Calculated properties

HSE06+D3 gives Ga₃AlSb₄ (P-43m, #215) a computed least direct gap of 1.31 eV, a computed band gap with spin-orbit coupling of 0.90 eV, a density of 5.41 g/cm³ and an energy above competing phases of 4 meV/atom.

r²SCAN gives AuTl2Sn3 (P-3m1) a shear modulus of 7 GPa and a Young's modulus of 20 GPa.